Calculated properties

Sc2GeTe4(100) in C2/m (terminated by a half layer of Ge over Te, from the bulk band edges) was studied in HSE06, where its electron affinity (EA) equals 4.14 eV. The V(Si)–N(C) complex in 4H-silicon carbide was studied in HSE06 (remark: N_C–v_Si can rearrange into a lower defect; v_Si(-4) may not be converged; v_Si can rearrange into a lower defect), where its binding energy (> 0 is attractive) for n-type limit, E_F = E_c equals 3.52 eV.